Computed values

orthorhombic Ba3In2O3Se3 [Imm2], using the Ba3In2O3S3 cell parameters
functional: DFT-PBEsol
electron effective mass m*: 0.32 m_0

orthorhombic In6P5As [C222]
functional: DFT-r2SCAN
electron effective mass m*: 0.07 m_0

orthorhombic ordered Mg0.5Zn0.5Br2 [Cmmm]
functional: DFT-PBE
electron effective mass m*: 0.28 m_0

PbSi4C5 [R3m], +1.2% biaxial strain in the (0001) plane
functional: PBE+D3
electron effective mass m*: 0.30 m_0

orthorhombic MgCdSn2O6 [Pmn2_1], ε_biax = -1.5% in the (001) plane
functional: DFT-PBEsol
electron effective mass m*: 0.22 m_0

cubic Ba2BiTaO6 [Fm-3m], uniaxial strain ∥ [001]: -1.5%
functional: DFT-PBE
electron effective mass m*: 0.69 m_0

orthorhombic YScAlN3 [Imm2], ε_biax = +2.4% in the (001) plane
functional: DFT-PBEsol
electron effective mass m*: 0.30 m_0

In2GaP2As [Imm2]
functional: DFT (LDA)
electron effective mass m*: 0.04 m_0

TlPbI2Br [P4/mmm]
functional: DFT-PBEsol
electron effective mass m*: 0.14 m_0

La2YLuO6 [P3m1], -2.25% biaxial strain in the (0001) plane, other dimensions held
functional: DFT-PBE
remark: doubtful
electron effective mass m*: 1.56 m_0

GaAlO3 [R3c], -0.5% biaxial strain in the (0001) plane
functional: PW91
electron effective mass m*: 0.35 m_0

tetragonal ordered Sr0.5Ba0.5H2 [P4/mmm]
functional: AM05
electron effective mass m*: 0.44 m_0

monoclinic Ba2SrSn3O9 [P2/m], using the Ba2SrTi3O9 cell parameters
functional: DFT-r2SCAN
electron effective mass m*: 0.26 m_0

3R-WS2 [R3m], uniaxial ε_[0001] = +2%, ε⊥ = 0
functional: r2SCAN+D3(BJ)
electron effective mass m*: 0.57 m_0

orthorhombic CsRbPdBr5F [Imm2]
functional: rSCAN
electron effective mass m*: 0.71 m_0

antifluorite Li2Se
functional: PBE+D3
electron effective mass m*: 0.37 m_0